* amorphous InGaZnO4 of low density (5.53 g/cm³), 10 non-hydroxyl O atoms (those within 4 Å of the defect) at interstitial H (charge -1; as a hydroxyl; nearest metals Ga at 2.3 Å, Zn at 2.4 Å, Zn at 2.7 Å, Ga at 2.8 Å and In at 2.9 Å): DFT (r2SCAN) (remark: not checked against measurements; a learned potential made the glass; metals trap two of the electrons, and in HSE06 such forms are almost never as stable as charge +1; without the cell's charged background, about 0.2 eV higher per unit of positive charge) initial-state contribution to the mean oxygen 1s binding-energy shift from the same atoms in the absence of the defect 0.17 eV